HfPt2Se6 (No. 12); r²SCAN+D3(BJ)-ATM (remark: doubtful: it includes the strain energy of another functional's geometry); energy of formation: -0.77 eV/atom
Zr2Ta2TiSe10 (No. 156); rev-vdW-DF2; energy of formation: -1.07 eV/atom
Cu3Ga3Sn2 (No. 99); r²SCAN; energy of formation: 0.17 eV/atom
β-quartz beryllium fluoride; GGA-PBEsol (remark: doubtful: it includes the strain energy of another functional's geometry); energy of formation: -3.26 eV/atom; vs observed: BeF2 (quartz type, P3121): formation enthalpy -1026.8 kJ/mol (298 K)
PbPtCo2O4 (No. 10); GGA-PBEsol; energy of formation: -0.93 eV/atom
Ni4SiGe3 (No. 31); GGA-PBEsol; energy of formation: -0.42 eV/atom
Ag3Cu2NiSn2 (No. 25); GGA-PBEsol; energy of formation: 0.01 eV/atom
BaCaTi2O6 (No. 225); DFT-LDA; energy of formation: -3.50 eV/atom
Al2Ir (No. 123); vdW-DF-C09; energy of formation: -0.59 eV/atom
V3PdCu3Zn (No. 99); GGA-PBEsol; energy of formation: -0.04 eV/atom
Dy3Pd2Ni (P21/m); GGA-PBE; energy of formation: -0.75 eV/atom
Al3InN4 (Amm2), Ima2 order; GGA-PBE; energy of formation: -0.94 eV/atom
LiSr3SbO6 (No. 167); GGA-PBE; energy of formation: -2.37 eV/atom
ZrZn2Ga (No. 123); rSCAN (remark: doubtful: it includes the strain energy of another functional's geometry); energy of formation: -0.47 eV/atom
orthorhombic nickel germanide; r²SCAN (remark: doubtful: it includes the strain energy of another functional's geometry); energy of formation: -0.27 eV/atom
SnCdO2 (P4mm); DFT-LDA (remark: doubtful: it includes the strain energy of another functional's geometry); energy of formation: -1.28 eV/atom
InNbS4 (No. 187); PBE+D3(BJ); energy of formation: -0.61 eV/atom
Zn5SSe4 (R3m); GGA-PBEsol; energy of formation: -0.69 eV/atom
MgHg2Se3 (Immm); PET-OMAD-S (machine-learned potential); energy of formation: -0.45 eV/atom
BiIn2SbTe6 (R3m); revTPSS (remark: doubtful: it includes the strain energy of another functional's geometry); energy of formation: -0.21 eV/atom
SiAl5 (No. 12); SevenNet-0 (machine-learned potential); energy of formation: 0.06 eV/atom
GaBPAs (No. 160); GGA-PBEsol; energy of formation: 0.02 eV/atom
CaSbBr (Fmmm); GGA-PBE; energy of formation: -1.12 eV/atom
WMoS4 (No. 187); DFT-LDA; energy of formation: -1.23 eV/atom